Within PBEsol ΔSCF on r²SCAN+rVV10 geometries, a C atom (bonded to 3 H and C) of intact adsorbed EtSH on bare cubic TaN(100), distorted (coverage 0.65 per nm²) (remark: not checked against measurements; the thin slab distorts; the surface is metastable, as it has a lower form; the slab is probably too thin, so it may be 0.4 eV off; a charge-transfer final state, so the main line may lie higher) is found to have a core-level C 1s binding-energy shift (relative to C bonded to 3 H and C in gaseous EtSH, after adding the adsorbate-free surface's work function) of -0.96 eV. Within r2SCAN, an O atom (bonded to 2 In and 1 Ga; 2.81 Å from the defect) at an O vacancy (charge +2; the missing O was bonded to 1 In and 3 Ga; nearest metals In at 2.0 Å, Ga at 2.3 Å, Ga at 2.5 Å, Ga at 2.6 Å and Ga at 2.9 Å) in amorphous In-Ga oxide (In:Ga = 1:1) (remark: not checked against measurements; a learned potential made the glass; without the cell's charged background, about 0.2 eV higher per unit of positive charge; with the core hole its sign may differ) is found to have an initial-state ΔBE(O 1s) vs. the O mean in the defect-free film of -0.15 eV and an initial-state O 1s core-level binding energy shift relative to the same atom in the defect-free structure of 0.03 eV. An O atom (bonded to 1 In and 3 Zn; to 2 In and 2 Zn without the defect; 3.37 Å from the defect) at an O vacancy holding one H (charge -1; as H on metal; the missing O was bonded to 1 In and 2 Zn; nearest metals Zn at 1.8 Å, Zn at 2.0 Å, In at 2.2 Å, In at 3.2 Å and Zn at 3.3 Å) in a-InZnO (In:Zn = 1:2) was studied in r2SCAN (remark: such values missed their lab check; a learned potential made the glass; it may ionize in a larger cell; metals trap two of the electrons, and in HSE06 such forms are almost never as stable as charge +1), where its nuclear quadrupole coupling constant C_Q of ¹⁷O equals 2.14 MHz and its EFG asymmetry parameter η equals 0.89. perovskite BaSnO3 ((001) film at +2% biaxial strain, space group P4/mmm, pseudocubic axes a ≤ b) was studied in r²SCAN+rVV10 (remark: this method missed its lab check; r2SCAN+rVV10 missed a lab check of how strain shifts anatase's soft mode), where its soft-mode frequency (E ∥ a) equals 124 cm⁻¹, its wavenumber of the soft transverse optical phonon polarised along b equals 124 cm⁻¹, its soft-mode frequency ωs in the c direction equals 126 cm⁻¹, its fractional soft-mode contribution to ε_ion along a equals 0.39, its proportion of the ionic dielectric response along b arising from the soft phonon equals 0.39 and its fractional soft-mode contribution to ε_ion along c equals 0.41. the Ti adatom on Si/Ti-terminated C49 TiSi2(001) (ideal cut) was studied in r2SCAN (remark: not checked against measurements; its lowest form is Ti on Si's site plus Si adatom; uses lower magnetic states in which it wasn't relaxed; this ideal face wouldn't be stable in equilibrium), where its Vineyard pre-exponential factor of the jump rate along [100] equals 46 THz and its magnitude of the imaginary frequency at the saddle point, along [100] equals 2.5 THz. The point defect As(Al) in AlN (aluminum nitride) (charge -2, atom: As with 3 N at 2.02 to 2.50 Å, part of the defect) was studied in HSE06 ΔSCF on r²SCAN geometries (remark: such values missed their lab check), where its As 3d core-level shift with respect to As_Al in the +2 charge state equals -5.68 eV. Within HSE06 on r²SCAN geometries, a Ga atom (bonded to 4 O at 1.81 to 1.87 Å) in a-GaZnO (Ga:Zn = 1:1) (defect-free quenched configuration #2) (remark: such values missed their lab check; a learned potential made the glass) is found to have a ⁷¹Ga C_Q of 23.0 MHz. Within RPBE, the Σ57 (445)[1-10] symmetric tilt grain boundary in CsCl-type RuAl (remark: not checked against measurements) is found to have a work of separation of 3.53 J/m^2. a free-standing (110) film of 10 cation layers cut from zinc blende (F-43m) ZnO (clean slab, indexed to a 4.5 × 4.5 × 4.5 Å bulk cell) was studied in r²SCAN+rVV10 (remark: not checked against measurements), where its cation interlayer distance d_1,2, counted from the surface and averaged over the two sides of the slab equals 1.327 Å, its cation interlayer distance d_2,3, counted from the surface and averaged over the two sides of the slab equals 1.680 Å, its cation interlayer distance d_3,4, counted from the surface and averaged over the two sides of the slab equals 1.577 Å, its cation interlayer distance d_4,5, counted from the surface and averaged over the two sides of the slab equals 1.625 Å and its cation interlayer distance d_5,6, counted from the surface and averaged over the two sides of the slab equals 1.594 Å. near-interface Si dangling bond (back bonds: 2 Si, 1 O) in an Al2O3/SiO2/Si(001) stack (0.5 Å above the lower Si(001)/SiO2 interface, in the Si, interface 4) was studied in HSE06 (remark: one site in one model; this method failed its lab check; includes rebonding), where its vertical transition level relative to the Si valence band maximum, q = +1 → 0 equals 0.83 eV, its E_rel (q: +1 → 0, after the vertical transition) equals 0.41 eV, its vertical transition level relative to the Si valence band maximum, q = 0 → +1 equals -0.11 eV, its E_rel (q: 0 → +1, after the vertical transition) equals 0.54 eV and its ΔQ (+1/0) equals 3.8 amu^½ Å. Within r²SCAN+rVV10//rev-vdW-DF2, the surface reaction SiCl_ads → Cl_ads + Si_ads on the mixed Co–Si termination of CoSi(100) (remark: the same calculation in rev-vdW-DF2 missed its lab check; the slab's lower magnetic state isn't used) is found to have a barrier height from the adsorbed reactant to the transition state of 0.10 eV. An O atom (bonded to 1 In and 3 Zn; 3.98 Å from the defect) at interstitial H (charge -1; as a hydroxyl; nearest metals Ga at 2.4 Å, Zn at 2.5 Å, Zn at 2.9 Å, Zn at 2.9 Å and Ga at 3.1 Å) in InGaZnO4 quenched into the amorphous state at 3 K ps⁻¹ was studied in r2SCAN (remark: such values missed their lab check; a learned potential made the glass; metals trap two of the electrons, and in HSE06 such forms are almost never as stable as charge +1), where its nuclear quadrupole coupling constant C_Q of ¹⁷O equals 2.19 MHz and its EFG asymmetry parameter η equals 0.14. Within r²SCAN+rVV10//rev-vdW-DF2, CO(ads) → C(ads) + O(ads) on Co(0001) (remark: not checked against measurements) is found to have a reaction energy with each species adsorbed separately of 0.79 eV. Within optB88-vdW//rev-vdW-DF2, CdI2-type vanadium diiodide (remark: open d shells are described poorly without a U; only collinear orders in a small cell were searched) is found to have a net magnetic moment per f.u. of 0.00 Bohr magnetons and a site magnetic moment (max.) of 2.68 Bohr magnetons. Gd-Ta co-doped m-ZrO2 (P21/c), 3.12 cat% Gd and 3.12 cat% Ta (fully relaxed Zr30GdTaO64 supercell, one special quasi-random structure) was studied in r2SCAN (remark: not checked against measurements), where its relative energy with respect to the ferroelectric Pca2_1 phase equals -45.9 meV per formula unit. A freestanding (0001) thin film (t = 0.43 nm) of Os (osmium) in P63/mmc, hexagonal (thickness 2 ML, temperature 300 K, current direction [1-100]) was studied in RPBE on rescaled r²SCAN geometries (remark: not checked against measurements), where its conductance per unit width in the ballistic limit (Fermi energy shifted by -0.2 eV) equals 7.60 G₀/nm, its conductance per unit width in the ballistic limit (Fermi energy shifted by -0.1 eV) equals 7.82 G₀/nm, its conductance per unit width in the ballistic limit (Fermi energy shifted by +0.1 eV) equals 9.70 G₀/nm and its conductance per unit width in the ballistic limit (Fermi energy shifted by +0.2 eV) equals 10.7 G₀/nm.